Calculated properties

Co6HfZr2Si6 [C2/m], +1.6% biaxial strain in the (001) plane
functional: r2SCAN
density of states within about 0.4 eV of the Fermi level: 0.534 states/eV per atom
mean in-plane stress, positive in tension: 6.148 GPa

HfTa₄NbC₆ [P3m1]
functional: PBE
density of states within about 0.4 eV of the Fermi level: 0.302 states/eV per atom

GeGa₄Te₇ [P-3m1]
functional: LDA
density of states within about 0.4 eV of the Fermi level: 0.455 states/eV per atom

ordered Zr₀.₅Ti₀.₅Si₂ [C2/m], biaxially strained by +1.6% in the (100) plane
functional: vdW-DF-cx
density of states within about 0.4 eV of the Fermi level: 0.281 states/eV per atom